[r2SCAN meta-GGA] KNbO3 [Pm-3m]: calculated lowest direct band-gap energy E_dir = 2.620 eV
[HSE06 hybrid DFT] Al2Ti2O7 [C2/c], +2.25% uniaxial strain along [001]: calculated lowest direct band-gap energy E_dir = 5.548 eV